Calculated properties

Within PBE0-D3(BJ)/SMD//B3LYP-D4 with no outer waters, the formation of [Ce(C9H6NO)(H2O)6]²⁺ and 2 H2O from [Ce(H2O)8]³⁺ and C9H6NO⁻ in aqueous solution (ligand, in any protonation state: 8-hydroxyquinolinate) (remark: the same calculation in ωB97M-V/SMD missed its lab check; the method's mean absolute error on like measurements is 10.0 log units) is found to have a log10 of the association constant at 25 °C of 14.5. the formation of [Rh(C5H7O2)(H2O)4]²⁺ and 2 H2O from [Rh(H2O)6]³⁺ and C5H7O2⁻ in aqueous solution (ligand, in any protonation state: acetylacetonate) was studied in ωB97M-V/SMD//B3LYP-D4 with 12 explicit outer waters (remark: this method missed its lab check; the method's mean absolute error on like measurements is 2.5 log units), where its log10 of the association constant at 25 °C equals 17.2 and its standard Gibbs free energy change for the reaction at 25 °C equals -98.5 kJ/mol. the formation of [Ce(C3H6NO3)(H2O)6]²⁺ and 2 H2O from [Ce(H2O)8]³⁺ and C3H6NO3⁻ in aqueous solution (ligand, in any protonation state: L-serinate) was studied in ωB97M-V/SMD//B3LYP-D4 with no outer waters (remark: this method missed its lab check; the method's mean absolute error on like measurements is 9.3 log units), where its log10 of the association constant at 25 °C equals 11.1 and its standard Gibbs free energy change for the reaction at 25 °C equals -63.4 kJ/mol. the formation of [Ga(C3H4N2)3(H2O)3]³⁺ from [Ga(C3H4N2)2(H2O)4]³⁺ and C3H4N2 in water with loss of H2O (ligand, in any protonation state: imidazole) was studied in LC-ωPBE-D3(BJ)/SMD//B3LYP-D4 with no outer waters (remark: the same calculation in ωB97M-V/SMD missed its lab check; the method's mean absolute error on like measurements is 10.4 log units), where its log10 of the association constant at 25 °C equals 7.7. Within PBE0-D3(BJ)/SMD//B3LYP-D4 with 12 explicit outer waters, [Ir(H2O)6]^3+ + C3H2O4^2- = [Ir(C3H2O4)(H2O)4]^+ + 2 H2O (aqueous) (ligand, in any protonation state: malonate) (remark: the same calculation in ωB97M-V/SMD missed its lab check; the method's mean absolute error on like measurements is 3.3 log units) is found to have a log10 of the association constant at 25 °C of 15.3. Within LC-ωPBE-D3(BJ)/SMD//B3LYP-D4 with no outer waters, the aqueous complex-formation reaction Cu(H2O)4⁺ + C6H8N3O2⁻ = Cu(C6H8N3O2)(H2O)⁰ + 3 H2O (ligand, in any protonation state: L-histidinate) (remark: the same calculation in ωB97M-V/SMD missed its lab check; the method's mean absolute error on like measurements is 10.4 log units) is found to have a log10 of the association constant at 25 °C of 17.7. the aqueous equilibrium [Co(NO3)2(H2O)3] + NO3⁻ ⇌ [Co(NO3)3(H2O)3]⁻ (ligand, in any protonation state: nitrate) was studied in r2SCAN-D4/SMD//B3LYP-D4 with 12 explicit outer waters (remark: the same calculation in ωB97M-V/SMD missed its lab check; the method's mean absolute error on like measurements is 2.9 log units), where its log10 of the association constant at 25 °C equals -0.2. Within ωB97M-V/SMD//B3LYP-D4 with 12 explicit outer waters, the formation of [Ga(C3H2O4)3]³⁻ and 2 H2O from [Ga(C3H2O4)2(H2O)2]⁻ and C3H2O4²⁻ in water (ligand, in any protonation state: malonate) (remark: this method missed its lab check; the method's mean absolute error on like measurements is 2.5 log units) is found to have a log10 of the association constant at 25 °C of -1.6 and a standard Gibbs free energy change for the reaction at 25 °C of 8.8 kJ/mol. Within PBE0-D3(BJ)/SMD//B3LYP-D4 with 12 explicit outer waters, the aqueous complex-formation reaction Sn(C2H4NO2)(H2O)2⁺ + C2H4NO2⁻ = Sn(C2H4NO2)2⁰ + 2 H2O (ligand, in any protonation state: glycinate) (remark: the same calculation in ωB97M-V/SMD missed its lab check; the method's mean absolute error on like measurements is 3.3 log units) is found to have a log10 of the association constant at 25 °C of 5.1. the aqueous equilibrium [Sc(H2O)7]³⁺ + Cl⁻ ⇌ [ScCl(H2O)5]²⁺ + 2 H2O was studied in LC-ωPBE-D3(BJ)/SMD//B3LYP-D4 with no outer waters (remark: the same calculation in ωB97M-V/SMD missed its lab check; the method's mean absolute error on like measurements is 10.4 log units), where its log10 of the association constant at 25 °C equals 11.6. H3SiO4⁻ binding to [Ti(H2O)6]³⁺ in water (giving [Ti(H3SiO4)(H2O)5]²⁺ + H2O) (ligand, in any protonation state: silicate) was studied in PBE0-D3(BJ)/SMD//B3LYP-D4 with 12 explicit outer waters (remark: the same calculation in ωB97M-V/SMD missed its lab check; the method's mean absolute error on like measurements is 3.3 log units), where its log10 of the association constant at 25 °C equals 8.5. the reaction [Cu(NH2OH)2(H2O)]⁺ + NH2OH ⇌ [Cu(NH2OH)3]⁺ + H2O in aqueous solution (ligand, in any protonation state: hydroxylamine) was studied in ωB97M-V/C-PCM//B3LYP-D4 with no outer waters (remark: the same calculation in ωB97M-V/SMD missed its lab check), where its log10 of the association constant at 25 °C equals 0.2. Within PBE0-D3(BJ)/SMD//B3LYP-D4 with no outer waters, the aqueous equilibrium [Ce(H2O)8]³⁺ + C4H5NO4²⁻ ⇌ [Ce(C4H5NO4)(H2O)6]⁺ + 2 H2O (ligand, in any protonation state: iminodiacetate) (remark: the same calculation in ωB97M-V/SMD missed its lab check; the method's mean absolute error on like measurements is 10.0 log units; a structure keeps a stray imaginary mode) is found to have a log10 of the association constant at 25 °C of 16.8. Within ωB97M-V/SMD//B3LYP-D4 with no outer waters, the aqueous equilibrium [Fe(H2O)6]³⁺ + C6H8N3O2⁻ ⇌ [Fe(C6H9N3O2)(OH)(H2O)3]²⁺ + 2 H2O (ligand, in any protonation state: L-histidinate) (remark: this method missed its lab check; the method's mean absolute error on like measurements is 9.3 log units) is found to have a log10 of the association constant at 25 °C of 30.8 and a standard Gibbs free energy change for the reaction at 25 °C of -175.8 kJ/mol. CHO2⁻ binding to [Ce(H2O)8]³⁺ in water (giving [Ce(CHO2)(H2O)7]²⁺ + H2O) (ligand, in any protonation state: formate) was studied in ωB97M-V/C-PCM//B3LYP-D4 with no outer waters (remark: the same calculation in ωB97M-V/SMD missed its lab check), where its log10 of the association constant at 25 °C equals 11.8. Within PBE0-D3(BJ)/SMD//B3LYP-D4 with no outer waters, the aqueous equilibrium [Mn(H2O)6]²⁺ + C10H12N2O8⁴⁻ ⇌ [Mn(C10H12N2O8)(H2O)]²⁻ + 5 H2O (ligand, in any protonation state: ethylenediaminetetraacetate) (remark: the same calculation in ωB97M-V/SMD missed its lab check; the method's mean absolute error on like measurements is 10.0 log units) is found to have a log10 of the association constant at 25 °C of 40.6.